Calculated properties

formula, system, functional, remark, ground-state Bader charge of Ru [e], "Bader charge on Ru in the core-hole state, including the charge of the hole [e]"
"Ru(0001), with a quarter layer of O in hcp hollows (2×2)", "surface Ru atom (bonded to 9 Ru, and to C of the adsorbate; 1.1 Å below the adsorbate-free surface's top heavy atom) beside reacted GaEt3 (split into C4H10Ga (on Ru) and C2H5 (on Ru)), coverage 0.99 per nm²", r2SCAN on r2SCAN+rVV10 geometries, other products may be lower, 0.13, -0.20